- Cu3Be2O5 (P42/mmc): the RPA on the spins' coupling (on r2SCAN+U's orbitals) energy of antiparallel relative to parallel spins in the random phase approximation -11 meV per magnetic atom
- FeInHf2O6 (P6/mmm): r2SCAN+U mean atomic volume 16.9 Å3/atom
- Li2VN2 (P42/nmc): r2SCAN shear modulus μ 67 GPa, tensile modulus 167 GPa
- PdGeTeO6 (P312): r2SCAN bulk elastic modulus 152 GPa
- luzonite-type InGa3P4: r2SCAN shear modulus μ 50 GPa, tensile modulus 124 GPa
- BiRhO3 (R3c): r2SCAN mean atomic volume 12.4 Å3/atom
- La2SnS (R-3m), (10-14) surface: r2SCAN+rVV10 workfunction 3.56 eV
- TiAu2 (Immm): r2SCAN largest atom-resolved magnetic moment 0.65 μB, magnetic polarization J 0.00 T, spin polarization ratio at the Fermi energy (absolute value) 0.00 %, lowest energy among non-FM spin configurations, referenced to FM -18.3 meV per magnetic atom
- BaCo2NbN3 (P21/c): r2SCAN largest atom-resolved magnetic moment 1.44 μB, magnetic polarization J 0.00 T, spin polarization ratio at the Fermi energy (absolute value) 0.00 %, lowest energy among non-FM spin configurations, referenced to FM -24 meV per magnetic atom
- Cu3SiO5 (P21/m): r2SCAN ΔEf -1.41 eV per atom
- ZrTiMn3Ni (R3): r2SCAN magnetic moment per atom 0.53 μB per atom
- Rb4Ge3SiTe6 (P21), treated as non-magnetic: r2SCAN+rVV10 mean atomic volume 36.6 Å3/atom
- Co3Ga (P63/mmc): r2SCAN magnetic moment per atom 1.25 μB per atom
- Ba4CuN3 (P-1): r2SCAN magnetic moment per atom 0.00 μB per atom
- CaCuNiTe3 (P3): r2SCAN mean atomic volume 25.7 Å3/atom
- Ni(SH)Br (Pmn21): HSE06 mean altermagnetic spin-splitting energy calculated with the HSE06 hybrid functional 0.111 eV
- MnAl2Si (P42/mnm): HSE06 calculated Eg 1.04 eV
- CaZrO (P-3m1): r2SCAN mean atomic volume 18.1 Å3/atom
- NbV2O6 (P21212): r2SCAN+U ρ 5.02 g/cc, energy relative to competing phases 7 meV per atom
- Rh2MnSi(331) surface (Fm-3m): r2SCAN+rVV10 E_surf 2.19 J/m²
- LaYMn2As2Te2 (Pmm2): r2SCAN+rVV10 largest atom-resolved magnetic moment 4.00 μB, magnetic polarization J 0.00 T, lowest energy among non-FM spin configurations, referenced to FM -384 meV per magnetic atom
- NbV3O10 (P-4m2): r2SCAN+rVV10 ρ 3.76 g/cc, energy relative to competing phases 91 meV per atom, crystal binding energy relative to isolated atoms 6.08 eV per atom
- YMo3O6 (Ia-3): r2SCAN+U shear modulus μ 62 GPa, tensile modulus 167 GPa
- Ca5MgFe4(CO2)2(CO3)12 (P-1): r2SCAN magnetic moment per atom 0.00 μB per atom